Sc6RhZn5 (space group Cmmm) by r2SCAN → interband ε_2 at 0.5 eV 60, interband ε_2 at 0.75 eV 22, interband ε_2 at 1 eV 21, interband ε_2 at 1.25 eV 18, interband ε_2 at 1.5 eV 17, interband ε_2 at 2 eV 14
monoclinic CrNi5Ir6 (space group C2/m) by r2SCAN → average QTAIM atomic volume of Cr 8.7 Å³, average QTAIM atomic volume of Ni 9.6 Å³, average QTAIM atomic volume of Ir 15.7 Å³
monoclinic PbCdOCl2 (space group P21/c) by r²SCAN shifted to the HSE06 gap → long-wavelength index of refraction 2.02, high-frequency dielectric constant ε_∞ 4.07, refractive index n (λ = 589 nm) 2.08, birefringence in the long-wavelength limit 0.022, birefringence at 589 nm 0.023, reciprocal dispersive power 24
trigonal KBaUCl6 (space group P-31c) by r²SCAN+U → average QTAIM atomic volume of K 22.9 Å³, average QTAIM atomic volume of Ba 28.4 Å³, average QTAIM atomic volume of U 21.9 Å³, average QTAIM atomic volume of Cl 38.5 Å³
tetragonal In8Sb (space group I4/mmm) by r2SCAN → absorption cross section per particle volume (C_abs/V) for a small sphere immersed in water, 400 to 700 nm 5.6 μm²/μm³, absorption cross section per particle volume (C_abs/V) for a small sphere immersed in water, 700 to 1350 nm 1.4 μm²/μm³
orthorhombic Au6SnBi (space group Pmm2) by r2SCAN → real part of the relative permittivity at 633 nm -13, ε_2 at 633 nm 23
CaMgAl (space group Amm2) by r2SCAN → average QTAIM atomic volume of Ca 16.2 Å³, average QTAIM atomic volume of Mg 15.2 Å³, average QTAIM atomic volume of Al 40.7 Å³
monoclinic Ir2ZnAl8 (space group C2/m) by r2SCAN → unscreened Drude plasma energy 4.15 eV, lowest bare plasma energy over all polarisations 3.70 eV, first (lowest) plasmon energy 18.46 eV, solar absorptance at zero transmittance 43 %, luminous transmittance T_lum for a 10 nm thin film 17 %, width of the hyperbolic frequency range 0.00 eV
monoclinic La2Y2S3 (space group C2/m) by r²SCAN+rVV10 → interband ε_2 at 3 eV 4.7, interband ε_2 at 5 eV 3.5
orthorhombic V2Ni3Pd (space group Pmm2) by r2SCAN → average net Bader charge per V atom 1.05 e, average net Bader charge per Ni atom -0.45 e, average net Bader charge per Pd atom -0.73 e
tetragonal MnInTaO6 (space group P42nm) by r²SCAN+U shifted to the HSE06 gap → long-wavelength index of refraction 2.31, high-frequency dielectric constant ε_∞ 5.35, refractive index n (λ = 589 nm) 2.42, birefringence in the long-wavelength limit 0.083, birefringence at 589 nm 0.077, reciprocal dispersive power 15
hexagonal Zr6GaP2 (space group P-62m) by r2SCAN (remark: metallic, and in good metals electrons carry most of the heat) → K/G 1.78, longitudinal speed of sound 6.01 km s⁻¹, transverse acoustic velocity 3.41 km s⁻¹, mean sound speed 3.79 km s⁻¹, Debye temperature θ_D 420 K, glass limit of κ_lat 0.99 W/(m·K)
orthorhombic Zr2Zn3In3 (space group Pmmm) by r2SCAN → average QTAIM atomic volume of Zr 16.2 Å³, average QTAIM atomic volume of Zn 17.6 Å³, average QTAIM atomic volume of In 22.3 Å³
monoclinic Sr2LaYS4 (space group P2/m) by r²SCAN+rVV10 → average net Bader charge per Sr atom 1.42 e, average net Bader charge per La atom 1.64 e, average net Bader charge per Y atom 1.84 e, average net Bader charge per S atom -1.58 e
rhombohedral BSe (space group R3m) by r²SCAN+rVV10 shifted to the HSE06 gap → long-wavelength index of refraction 2.55, high-frequency dielectric constant ε_∞ 6.48, refractive index n (λ = 589 nm) 2.65, birefringence in the long-wavelength limit 0.407, birefringence at 589 nm 0.451, reciprocal dispersive power 21
Sr2Ni4Ga3Ge (space group P-4m2) by r2SCAN → strontium electric field gradient (V_zz) -0.47 ×10²¹ V/m², (V_xx − V_yy)/V_zz at the Sr site 0.87, Sr NQCC (absolute value) 3.49 MHz, highest zero-field quadrupole resonance frequency of the Sr nuclei 0.544 MHz, germanium electric field gradient (V_zz) -6.19 ×10²¹ V/m², (V_xx − V_yy)/V_zz at the Ge site 0.00